Computed values

Calculations on HfO2:Sr (6.25 cat%) in the monoclinic P21/c phase with compensating V_O on 3.12% of sites (ε_xx = ε_yy = -2% referred to the polar phase's (001) plane, this phase's own lowest-energy orientation, one SQS realization, Hf30Sr2O62) with r2SCAN+rVV10 yield a monoclinic β angle of 97.0 °, a V/N_cation of 33.81 Å³ and a (σ_xx + σ_yy)/2 with z along the plane normal, tensile positive of -8.8 GPa. With r2SCAN+rVV10, we obtain for monoclinic (P21/c) ZrO2 with Be on 3.12% of the cation sites and compensating vacancies on 1.56% of the O sites (clamped to the polar phase's (001) plane at -2% biaxial strain, in its own lowest orientation, one quasi-random Zr31BeO63 cell) a monoclinic β angle of 97.9 °, a V/N_cation of 34.05 Å³ and a (σ_xx + σ_yy)/2 with z along the plane normal, tensile positive of -8.0 GPa. Calculations on titanium-doped Hf0.5Zr0.5O2, monoclinic P21/c polymorph, 37.5% cation-site doping (fully relaxed, single Ti12Hf10Zr10O64 SQS) with r2SCAN+rVV10 yield a monoclinic β angle of 99.3 ° and a V/N_cation of 32.72 Å³. With r2SCAN+rVV10, we obtain for dual cation-doped m-Hf0.5Zr0.5O2 (P21/c) with La on 3.12% and Al on 3.12% of cation sites and charge-compensating vacancies on 1.56% of O sites (fully relaxed, single Hf15Zr15LaAlO63 SQS) a monoclinic β angle of 98.8 ° and a V/N_cation of 34.76 Å³. Calculations on monoclinic (P21/c) ZrO2 with Al on 3.12% of the cation sites and Ta on 3.12% of the cation sites (stress-free, one quasi-random Zr30AlTaO64 cell) with r2SCAN+rVV10 yield a monoclinic β angle of 99.0 ° and a V/N_cation of 34.77 Å³. With r2SCAN+rVV10, we obtain for Hf0.5Zr0.5O2:Gd (12.5 cat%) in the monoclinic P21/c phase with compensating V_O on 3.12% of sites (fully relaxed, single Hf14Zr14Gd4O62 SQS) a monoclinic β angle of 98.8 ° and a V/N_cation of 35.48 Å³. Calculations on Hf0.5Zr0.5O2:Al (12.5 cat%) in the monoclinic P21/c phase with compensating V_O on 3.12% of sites (fully relaxed, single Hf14Zr14Al4O62 SQS) with r2SCAN+rVV10 yield a monoclinic β angle of 98.9 ° and a V/N_cation of 33.74 Å³.